First-principles data

TiAl₇ (space group Fm-3m), +2% equibiaxial strain in (001) / LDA / density of states within about 0.2 eV of the Fermi energy: 0.657 states/eV per atom / strain energy: 5.844 meV atom⁻¹ / ⟨σ∥⟩ (tension positive): 2.927 GPa
Na₁₂Li₂Mn₂O₉ (space group P-3) / r2SCAN / net magnetic moment μ: 0.40 μB per atom
Cr₄IrRhSi₂ (space group P-4m2) / PET-OMat-S (machine-learned potential) / formation energy per atom: -0.30 eV per atom
BaSe2Mo2O11 (space group Cmc21), +2.25% biaxial strain in the (010) plane / PBEsol (remark: doubtful) / mh* (harmonic average over directions): 4.026 m₀